Calculated properties

Within r²SCAN, ruthenium monosilicide (RuSi) in Pm-3m, #221 (compressive loading in the [111] direction, uniaxial stress state) (remark: past the first instability in r2SCAN) is found to have a length of the most stretched Ru–Si bond at 12% compressive strain of 2.591 angstrom, a length of the most stretched Ru–Si bond at 14% compressive strain of 2.603 angstrom, a length of the most stretched Ru–Si bond at 16% compressive strain of 2.614 angstrom, a length of the most stretched Ru–Si bond at 18% compressive strain of 2.626 angstrom, a length of the most stretched Ru–Si bond at 20% compressive strain of 2.639 angstrom and a length of the most stretched Ru–Si bond at 22% compressive strain of 2.654 angstrom.